Computed values

PBE+D3(BJ) gives K3HI2 (space group P4/mmm) a volume of 41.6 Å³ per atom.
PBE+D3(BJ) gives NbPI (space group P-6m2) (on the lattice of NbPBr) a density of states within about 0.2 eV of the Fermi level of 0.383 states/eV per atom.
DFT-PBE predicts that VTaC2 (space group P-6) (+2.4% biaxial strain in the (11-20) plane) has a volume of 11.1 Å³ per atom.
HSE06@PBE predicts that an isolated sheet of Hf3S4Se2 has an electron affinity of 4.62 eV.
DFT-PBE predicts that Ba2TiPbO6 (space group P4/mmm) has a density of states at the Fermi level of 0.023 states/eV per atom, a shear modulus (Hill average) of 77.94 GPa, a Young's modulus (Hill average) of 192.9 GPa, an elastic constant C11 of 230.6 GPa, an elastic constant C12 of 72.78 GPa and an elastic constant C13 of 68.06 GPa.
In the lab, Ta2O5 (phase not stated) shows an electronic permittivity of 4.84 (from refractive index squared). DFT-PBEsol gives tantalum(V) oxide (space group Cmmm) a lowest optical phonon at the zone centre (negative if imaginary) of 10.25 cm⁻¹ and a mean electronic relative permittivity of 5.492.
PET-MAD-S 1.6 (machine-learned potential) predicts that HgSnN2 (space group R3m) (+1.2% uniaxial strain along [11-20]) has a volume of 16.4 Å³ per atom.
DFT (LDA) gives ordered SrHf0.5Ti0.5O3 (space group Amm2) (+0.75% biaxial strain in the (001) plane) (remark: doubtful) a hole mass (harmonic mean over directions) of 1.336 m_e.